Calculated properties

Task: estimate the hybrid DFT (HSE06) result for the (100) face of tetragonal Ga$_3$PtBa [I4mm] (film 11.2 angstroms in thickness).
Answer: electronic DOS in a window of about ±0.2 eV centered on the Fermi energy 0.512 states/eV per atom